H-passivated Si(001)-2×1, reaction GeCl2(g) + H* → GeHCl2* (insertion in a surface bond) at a surface Ge atom next to Ge, 2.36 nm² supercell / r²SCAN+rVV10 / length of the new Ge-Ge bond in the product 2.41 Å / length of the newly formed Ge–H bond in the product 1.53 angstrom